Calculated properties

We ran r²SCAN on B segregant at the O-terminated Rh(111)/SiO2(0001) coincidence interface (SiO2 as α-quartz) (one solute atom per 0.81 nm², matched at 13:4 surface cells, rotated by 13.9°, SiO2 strained by -1.5% and -1.5%) (remark: not checked against measurements; an idealized interface, with no sites tried inside the SiO2) and found that its segregation energy at the most stable site, relative to an interstitial site in bulk Rh (negative = favorable segregation) is -2.73 eV.